Computed values

pristine W(110), tetrakis(dimethylamido)hafnium adsorbed on a full inhibitor layer of tris(dimethylamino)(methyl)silane (bound by SiMe(NMe2)3 → SiC5H15N2* + C2H6N*; 1.3 per nm²), less one molecule per cell,, lateral cell area: 1.48 nm² | transition-state theory on r²SCAN+rVV10 (remark: not checked against measurements; with estimated vibrations) | Arrhenius activation energy of molecular desorption (250 °C): 2.32 eV | log10 of the prefactor of molecular desorption in s⁻¹ (250 °C): 23.7 | log10 of the rate constant of molecular desorption in s⁻¹ (150 °C): -4.0 | log10 of the rate constant of molecular desorption in s⁻¹ (250 °C): 1.3 | log10 of the rate constant of molecular desorption in s⁻¹ (350 °C): 4.9
amorphous SiO2 with 4.1 OH/nm², reaction [C8H17O3P]H* + HfCl4 → [C8H17O3P]HfCl3* + HCl at a full inhibitor layer of octylphosphonic acid (bound by OctPO3H2 + OH* → PC8H18O3* + H2O; 4.1 per nm²), 1.45 nm² supercell, gas pressure 10 Pa | transition-state theory on rev-vdW-DF2//r²SCAN+rVV10 (remark: not checked against measurements; a chelated product may be lower; a higher saddle may lie on the way; from a constrained structure, not a true saddle; one patch of a glass that a learned potential made; the separated products may be too high; the slab has a lower form; the top may be a constrained point on the way into the layer; with estimated vibrations) | log10 of the net rate per site in s⁻¹, ignoring competing reactions (150 °C): -4.6 | log10 of the net rate per site in s⁻¹, ignoring competing reactions (250 °C): -3.9 | log10 of the net rate per site in s⁻¹, ignoring competing reactions (350 °C): -3.3
bare C54-TiSi2(001), reaction MoCl5 → MoCl4* + Cl* at a full inhibitor layer of bis(dimethylamino)dimethylsilane (bound by SiMe2(NMe2)2 → SiC4H12N* + C2H6N*; 1.3 per nm²), 1.57 nm² cell | rev-vdW-DF2//r²SCAN+rVV10 (remark: not checked against measurements; from a constrained structure, not a true saddle; the inhibitors move aside, over an unknown barrier; the slab has a lower form) | transition-state energy (relative to the separated reactants): -5.23 eV | activation barrier (from the adsorbed state): 0.22 eV | shift of the transition-state energy by the inhibitor (inhibited less uninhibited surface, each at its best site): 1.57 eV
hydroxylated monoclinic ZrO2(-111), with 4.5 bridging OH per nm², carrying the product of O-H* + Mo(MeCp)(CO)2(NO) → O-Mo(CO)2(NO)* + MeCpH, reaction Mo(CO)2(NO)* + H2 → MoH(CO)2(NO)* + H* (with that H on an atom that held the fragment), 1.33 nm² cell, gas at 10 Pa | transition-state theory on rev-vdW-DF2//r²SCAN+rVV10 (remark: not checked against measurements; the product can fall back, so it assumes a further step that takes 1 s; the reference surface relaxed to a lower form) | log10 of the net rate per site in s⁻¹, ignoring competing reactions (150 °C): -4.2 | log10 of the net rate per site in s⁻¹, ignoring competing reactions (250 °C): -5.0 | log10 of the net rate per site in s⁻¹, ignoring competing reactions (350 °C): -5.8 | log10 of the net rate per site in s⁻¹, ignoring competing reactions (450 °C): -6.5
amorphous HfO2 with 6.7 OH/nm², reaction O-H* + Ge2H6 → O-GeH3* + GeH4, lateral cell area: 1.19 nm² | optB88-vdW//r²SCAN+rVV10 (remark: not checked against measurements; one patch of a glass that a learned potential made) | reaction energy (from the separated reactants to the adsorbed products): -0.48 eV | reaction energy (from the separated reactants to the separated products): 0.00 eV | desorption energy of the gaseous product: 0.48 eV
amorphous MoO3 with 4.1 OH per nm² (a model of molybdenum's native oxide), reaction O-H* + Ru(tmm)(CO)3 → O-Ru(CO)3(tmm·H)* (Ru(tmm)(CO)3 = tricarbonyl(trimethylenemethane)ruthenium) at a full inhibitor layer of pyridine (bound by pyridine → C5H4N* + H*; 2.0 per nm²), less one molecule per cell,, 1.46 nm² cell | r²SCAN+rVV10 (remark: not checked against measurements; one patch of a glass that a learned potential made) | reaction energy (from the separated reactants to the adsorbed products): -1.01 eV
bare Pt(111), H2 adsorbed on a full inhibitor layer of acetylacetone (enol) (bound by Hacac → C5H7O2* + ½ H2; 2.4 per nm²), 1.67 nm² cell | optB88-vdW//r²SCAN+rVV10 (remark: r2SCAN+rVV10 missed its lab check on layers' densities and losses) | molecular adsorption energy (negative if bound): -0.10 eV
Si(100)-(2×1), with one H on each dimer atom, carrying the product of RuO4 → RuO3* + O* (with further changes of bonds, opening one of the surface's Si-Si bonds, with one of its O inserted into a bond of the surface), reaction RuO(μ-O)2* + H2 → RuH(OH)(μ-O)2*, lateral cell area: 1.18 nm² | r²SCAN+rVV10 (remark: not checked against measurements; its electronic state is in doubt; the precursor's own reaction is doubtful; the reference surface relaxed to a lower form; the surface rearranged as it relaxed) | activation barrier (from the adsorbed state): 0.15 eV | transition-state energy (relative to the separated reactants): 0.08 eV | largest barrier from a minimum on the path itself: 1.22 eV